Calculated properties

Ti2Al3Pt3 in R-3m
functional: AM05
remark: doubtful: it includes the strain energy of another functional's geometry
formation energy: -0.71 eV/atom

rhombohedral V3Ta4 intermetallic in R-3
functional: PET-OMAD-S (machine-learned potential)
formation energy: 0.03 eV/atom

rhombohedral NiCo3Ge3Si in R3, (10-10) plane strained biaxially by -2.4%
functional: DFT (r2SCAN)
lattice constant c: 7.669 Å
density: 8.741 g/cm³
mean distance to the nearest neighbour: 2.324 Å
shortest distance from Ge to its first shell of neighbours: 2.336 Å
longest distance from Ge to its first shell of neighbours: 2.900 Å
strain normal to the (10-10) plane: 2.102 %

trigonal La2Y3LuO9 (lanthanum yttrium lutetium oxide) in P3m1, under uniaxial strain of -3.6% in the [0001] direction, other dimensions fixed
functional: HSE06@PBE
computed smallest direct gap: 5.630 eV